HSE06 predicts that O_i close to the Si(001)–Al2O3 boundary (0.5 Å into the amorphous Al2O3 from interface 2, the lower (001) face of Si against Al2O3, bonded to 2 Si at charge 0, bonded to 3 Al at charge -2, Fermi level at the VBM of Si, against O2 molecules) (remark: one site in one model; not converged with the cell's size; not checked against measurements) has a defect formation energy E_f for q = 0 of -2.16 eV.
HISS predicts that substitutional F on the O site in amorphous In-Zn-O (In:Zn = 1:3) (mean over sites, Fermi level at the conduction band minimum, against ½F2 and ½O2) (remark: a learned potential made the glass; not checked against measurements; some sites trap no further electrons) has an E^f (q = +1) of -0.92 eV.
r2SCAN predicts that the H interstitial near the interfaces of a HfO2/SiO2/Si(110) gate stack (0.1 Å into the Si from interface 1, the upper (110) face of Si against SiO2, bonded to 1 O at charge +1, bonded to 1 Si at charge -1, Fermi level at the VBM of Si, against H2 molecules) (remark: one site in one model; its rebonding leaves an atom further out short of a bond; not checked against measurements) has a defect formation energy E_f for q = 0 of 1.07 eV.
HISS gives a near-interfacial O vacancy in the am-Al2O3/ZnO(11-20) heterostructure (4.2 Å into the amorphous Al2O3 from interface 2, at a site bonded to 3 Al, Fermi level at the VBM of ZnO, against O2 molecules) (remark: one site in one model; not checked against measurements) a defect formation energy E_f for q = +1 of 3.89 eV and a defect formation energy E_f for q = 0 of 7.18 eV.
optB88-vdW//rev-vdW-DF2 gives Ir(CH2CHCH2) adsorbed on Ir(111) precovered with 5.8 N per nm² (1.03 nm² cell) (remark: the same calculation in rev-vdW-DF2 missed its lab check on clean surfaces) a reaction energy of formation from solid iridium, gaseous CH4 and gaseous H2 of 3.15 eV and an adsorption energy difference from the bare surface (positive if weaker) of 0.35 eV.
HSE06 gives O_i point defect near the interface of a-HfO2 on a-InGaZn4O7 (2.4 Å into the amorphous HfO2 from interface 1, bonded to 3 Hf + 1 O at charge +2, bonded to 4 Hf at charge -2, Fermi level at the VBM of amorphous InGaZn4O7, against O2 molecules) (remark: one site in one model; the defect moves or rebonds away from this site; not checked against measurements) a defect formation energy E_f for q = +2 of -1.75 eV and a defect formation energy E_f for q = 0 of 0.60 eV.
RPBE//rev-vdW-DF2 gives atomically adsorbed oxygen on CO-covered RuAl(100) (Al-terminated, initial CO coverage 11.2/nm²) (1.07 nm² cell) (remark: the same calculation in rev-vdW-DF2 missed its lab check on clean surfaces; the layer rearranges into a higher form than its reference, and a lower one may exist) a ΔEf [H2O(g)/H2(g) reference] of 0.80 eV and an adsorption energy difference from the bare surface (positive if weaker) of 1.62 eV.
r2SCAN predicts that HfO2/GaAs(110) interface with a nearby arsenic vacancy (5.0 Å into the GaAs from interface 1, the upper (110) face of GaAs against HfO2, at a site bonded to 4 Ga, Fermi level at the VBM of GaAs, against grey As) (remark: one site in one model; the defect moves or rebonds away from this site; not checked against measurements) has a defect formation energy E_f for q = -2 of 4.93 eV and a defect formation energy E_f for q = -3 of 5.41 eV.
HSE06 gives interstitial H near the interface of SiO2 on Si(110) (1.3 Å into the amorphous SiO2 from interface 1, bonded to 2 Si at charge +1, bonded to 1 Si at charge -1, Fermi level at the VBM of Si, against H2 molecules) (remark: one site in one model; its depth differs with its charge; not checked against measurements) a defect formation energy E_f for q = +1 of 0.44 eV.
optB88-vdW//rev-vdW-DF2 predicts that Ni(CH2CHCH) adsorbed on the (010) surface of NiSi with mixed Ni/Si termination (lattice parameters b < a < c) (remark: the same calculation in rev-vdW-DF2 missed its lab check) has a reaction energy of formation from solid nickel, gaseous CH4 and gaseous H2 of 1.89 eV.
r2SCAN predicts that a P vacancy near the interface of pseudomorphic In0.5Ga0.5As on InP(001) (2.3 Å into the InP from interface 1, at a site bonded to 4 In, Fermi level at the VBM of In0.5Ga0.5As, against black P) (remark: one site in one model; not checked against measurements) has a defect formation energy E_f for q = +3 of 3.45 eV, a defect formation energy E_f for q = +2 of 3.17 eV, a defect formation energy E_f for q = +1 of 2.47 eV, a defect formation energy E_f for q = 0 of 2.86 eV and a defect formation energy E_f for q = -1 of 3.15 eV.
r2SCAN+rVV10//rev-vdW-DF2 predicts that SiH3SiHSiH3 adsorbed on the Cl-precovered (8.5 nm⁻²), Co/Si-terminated CoSi(100) surface (1.17 nm² cell) (remark: the same calculation in rev-vdW-DF2 missed its lab check on clean surfaces; the surface itself rearranges; the layer rearranges into a higher form than its reference, and a lower one may exist; the slab's lower magnetic state isn't used) has a ΔEf [SiH4(g)/H2(g) reference] of 0.00 eV and an adsorption energy difference from the bare surface (positive if weaker) of 3.95 eV.
r2SCAN+rVV10 gives a near-interface hydrogen interstitial in a-SiO2/ML-MoS2 (0.4 Å into the monolayer MoS2 from interface 2, bonded to 1 O at charge +1, bonded to 1 S at charge -1, Fermi level at the VBM of monolayer MoS2, against H2 molecules) (remark: one site in one model; not checked against measurements) a defect formation energy E_f for q = 0 of 1.48 eV and a defect formation energy E_f for q = -1 of 3.08 eV.
rev-vdW-DF2 gives SiH3SiH2SiH2 on Si-terminated tetragonal MoSi2(112) with 1.8 C6H6 nm⁻² preadsorbed (1.65 nm² cell) (remark: this method missed its lab check on clean surfaces; an adsorbed state may be short-lived) a ΔEf [SiH4(g)/H2(g) reference] of -0.84 eV.
rev-vdW-DF2 predicts that adsorbed NH2 on Ru(0001) with preadsorbed Cl at 6.9 atoms/nm² (1.02 nm² cell) (remark: this method missed its lab check on clean surfaces) has a ΔEf [NH3(g)/H2(g) reference] of -0.14 eV and an adsorption energy difference from the bare surface (positive if weaker) of 0.60 eV.
r2SCAN gives O vacancy near the amorphous ZrO2/amorphous SiO2 interface (1.3 Å into the amorphous ZrO2 from interface 2, at a site bonded to 3 Zr, Fermi level at the VBM of amorphous ZrO2, against O2 molecules) (remark: one site in one model; not checked against measurements) a defect formation energy E_f for q = +1 of 2.60 eV and a defect formation energy E_f for q = 0 of 5.66 eV.